Calculated properties

[DFT-LDA] B₂NAs [P-4m2, No. 115]: bulk modulus B0 = 212 GPa
[PBE+SOC] cubic CsPbF₃: E_f = -2.66 eV/atom